Computed values

Q: What does PBEsol give for tetragonal Ag8 Ge1 in I4/mmm, #139?
A: The enthalpy of formation is 0.03 eV/atom.

Q: What does PBEsol give for trigonal F6 Li2 W1 in P-31c, #163?
A: The enthalpy of formation is -2.52 eV/atom.

Task: estimate the PBEsol result for trigonal C3 Cr1 Si1 Ti1 in P3m1, #156.
Answer: enthalpy of formation 0.13 eV/atom

Q: What does r2SCAN give for tetragonal Al1 Ni6 Zr1 in P4/mmm, #123?
A: The enthalpy of formation is -0.40 eV/atom.

Task: estimate the LDA result for orthorhombic Ni1 Si2 Zr1 in Pmn2_1, #31 (remark: doubtful: it includes the strain energy of another functional's geometry).
Answer: enthalpy of formation -0.72 eV/atom

Q: What does HSE06 give for tetragonal Cu2 Li1 S4 Sb1 in I-42m, #121 (remark: doubtful: it includes the strain energy of another functional's geometry)?
A: The enthalpy of formation is -0.52 eV/atom.

Q: What does LDA give for tetragonal Cd1 Li2 Mg1 Sb2 in P-4m2, #115?
A: The enthalpy of formation is -0.47 eV/atom.

Q: What does HSE06 give for hexagonal Cu2 Nb1 in P6/mmm, #191?
A: The enthalpy of formation is 0.03 eV/atom.

Q: What does LDA give for RbIn2TlSe4 in P-6m2 (remark: doubtful: it includes the strain energy of another functional's geometry)?
A: The enthalpy of formation is -0.64 eV/atom.

Q: What does LDA give for orthorhombic Au2 Mo1 in Immm, #71 (remark: doubtful: it includes the strain energy of another functional's geometry)?
A: The enthalpy of formation is 0.30 eV/atom.

Q: What does PBEsol give for CuAgSi4P6 in Cm?
A: The enthalpy of formation is -0.18 eV/atom.

Q: What does PBEsol give for orthorhombic Cu1 Hf2 N4 Y1 in Cmcm, #63?
A: The enthalpy of formation is -1.45 eV/atom.